First-principles data

H2O on TiN(111) with the next N layer replaced by a full layer of O, molecular adsorption, coverage 1.08 nm⁻²; r2SCAN+rVV10 (remark: an idealized termination); net charge of the adsorbed species by Bader partitioning 0.08 e; ΔWF on adsorption -0.92 eV
CNH adsorbed on Al-terminated RuAl(100); rev-vdW-DF2; net charge of the adsorbed species by Bader analysis -2.42 e; work-function difference between the surface with and without the adsorbate, one adsorbate per 1.07 nm² 0.14 eV; ω_max of the adsorbate (harmonic) 3306 cm⁻¹
Ti(OMe)4 adsorbed on α-cristobalite SiO2(101) with 2.4 OSiMe3 and 2.4 OH per nm², molecular adsorption, coverage 0.61 nm⁻²; r2SCAN+rVV10 (remark: one of several forms of this termination); net charge of the adsorbed species by Bader partitioning 0.02 e; vacuum level shift ΔE_vac due to adsorption -0.43 eV
CCO adsorbed on the Ru(0001) surface precovered with 13.8 × 10^14 O atoms/cm², simulation cell of 1.02 nm² in the surface plane; rev-vdW-DF2; net charge of the adsorbed species by Bader analysis -0.22 e; adsorption-induced work function shift Δφ -0.45 eV; ω_max of the adsorbate (harmonic) 2112 cm⁻¹